Computed values

| Compound | Symmetry | Case | Theory | Electronic DOS in a window of about ±0.2 eV centered on the Fermi energy [states/eV per atom] | Electron spin polarization in an energy window around EF [%] | Maximum site-projected spin moment [μB] |
|---|---|---|---|---|---|---|
| trigonal Ca1 Co2 Mg1 Si2 | P-3m1 | P = 9 GPa | vdW-DF2 | 0.585 | -10.78 | 0.271 |